tantalum tungsten ruthenium boride Ta2WRu5B2 in P4/mbm by DFT (r2SCAN) => interband contribution to ε_2 at 0.5 eV 6.1, interband contribution to ε_2 at 0.75 eV 4.1, interband contribution to ε_2 at 1 eV 9.2, interband contribution to ε_2 at 1.25 eV 17, interband contribution to ε_2 at 1.5 eV 22, interband contribution to ε_2 at 2 eV 25